LAK on r²SCAN geometries predicts that an H atom (neighbours In at 1.87 Å (which has 5 O), In at 1.90 Å (5 O); nearest O at 2.52 and 2.54 Å) at interstitial H (charge -1; as H on metal; nearest metals In at 1.9 Å, In at 1.9 Å, In at 2.8 Å, Zn at 3.0 Å and Zn at 3.2 Å) in amorphous In-Ga-Zn-O (In:Ga:Zn = 5:1:6) (remark: such values missed their lab check, which had only other elements; a learned potential made the glass; usually not the lowest form at this charge) has a quadrupole coupling C_Q of ²H of 0.077 MHz and a field-gradient asymmetry η of 0.03.
scalar-relativistic r²SCAN predicts that the krypton–mercury neutral-atom pair in isolation (lowest electronic state obtained, classical binary collision, repulsive part of the potential only, energy in the centre-of-mass frame) (remark: not checked against measurements) has a momentum-transfer cross section (at 100 eV) of 5.32 Å², a momentum-transfer cross section (at 300 eV) of 3.40 Å², a momentum-transfer cross section (at 1000 eV) of 1.94 Å² and a momentum-transfer cross section (at 3000 eV) of 1.06 Å².
scalar-relativistic Hartree-Fock gives the nickel–tungsten neutral-atom pair in isolation (lowest state found, referenced to the free atoms) (remark: not checked against measurements; lacks spin-orbit coupling, which matters here) an interaction energy (1.6 Å apart) of 12.66 eV, an interaction energy (1.8 Å apart) of 6.669 eV and an interaction energy (2 Å apart) of 3.296 eV.
harmonic transition-state theory on rev-vdW-DF2 gives the reaction TiI4* + SiCl3* → TiI3* + SiCl3I* on Si-terminated C49-TiSi2(021) (axes a < c < b) (remark: this method missed its lab check on barriers; the surface itself rearranges; close to its periodic image, so may depend on the cell's size; further bonds break past the saddle) a log10 of the forward rate constant in s⁻¹ (200 °C, per site at unit coverages) of 2.8, a log10 of the forward rate constant in s⁻¹ (300 °C, per site at unit coverages) of 4.5 and a log10 of the forward rate constant in s⁻¹ (400 °C, per site at unit coverages) of 5.8.